- MgScRhPd, (110)-oriented film, ≈11 Å thick, Mg → Li substitution at the outermost Mg sites: HISS N(E) within ~0.2 eV of E_F 0.367 states/eV per atom
- Ca₃Zn₂As₄(010) slab [C2/m], slab thickness = 6.2 Å: GGA-PBEsol N(E) within ~0.2 eV of E_F 0.254 states/eV per atom
- Pd₂P(010) slab [Cmc2₁], slab thickness = 8.3 Å: HSE (remark: doubtful) N(E) within ~0.2 eV of E_F 0.298 states/eV per atom
- BaMg₂AuZn [I4mm]: optB88-vdW N(E) within ~0.2 eV of E_F 0.674 states/eV per atom
- Sc₄ZrRh₅(110) slab [P4/mmm], slab thickness = 6.8 Å: optB88-vdW N(E) within ~0.2 eV of E_F 0.644 states/eV per atom
- Cs₂TaBr₆(0001) slab [P-3m1], slab thickness = 12.5 Å: r²SCAN N(E) within ~0.2 eV of E_F 1.186 states/eV per atom
- Be₂Hf(11-20) slab [P6/mmm], slab thickness = 5.7 Å: LDA N(E) within ~0.2 eV of E_F 0.912 states/eV per atom
- V₂MoCr [P4/mmm]: BEEF-vdW N(E) within ~0.2 eV of E_F 0.818 states/eV per atom, Fermi velocity averaged over the Fermi surface 4.908 10⁵ m/s
- Ta2CrS5Se [Cm], sheet, 2 layers: LDA N(E) within ~0.2 eV of E_F 0.590 states/eV per atom, spin polarization near the Fermi level -56.71 %, highest spin magnetic moment among all atomic sites 1.617 Bohr magnetons
- ZrVSe₄(100) slab [P2₁], slab thickness = 11.1 Å: optB88-vdW (remark: doubtful: the cells may differ in a second way, such as a distortion that only some of them made, so their differences needn't come from the stated change) N(E) within ~0.2 eV of E_F 0.454 states/eV per atom, spin polarization near the Fermi level 73.88 %, highest spin magnetic moment among all atomic sites 1.082 Bohr magnetons
- ZrRhCuSi₂(100) slab [I-4m2], slab thickness = 5.6 Å: HSE N(E) within ~0.2 eV of E_F 0.647 states/eV per atom
- VNiGe(001) slab [P2₁/m], slab thickness = 13.4 Å: GGA-PBEsol N(E) within ~0.2 eV of E_F 0.762 states/eV per atom